## interstitial H near the a-La2O3/a-SiO2 interface, 5.3 Å from interface 2 in a-La2O3, bonded to 1 O for q = +1 and to 3 La for q = -1
TASK results
remark: one site in one model; a metastable level in HSE06; the H stays a proton, with its electrons on the stack's own atoms; not converged with the cell's size; the same calculation in HSE06 missed its lab check
(+1/0) charge transition level above the VBM of amorphous La2O3: 4.25 eV
(0/-1) charge transition level above the VBM of amorphous La2O3: 1.48 eV